Computed values

## ordered Si2.5Ge0.5N4 (Pm), O substituting for N (site 5 of 8), 1 in 16
SevenNet-0 (machine-learned potential) results
substitution energy: -1.12 eV

## CoNiGeSi (P2_1/m), (001) facet, 11.7 Å film
LDA results
remark: doubtful: it includes the strain energy of another functional's geometry
surface energy: 2.10 J/m2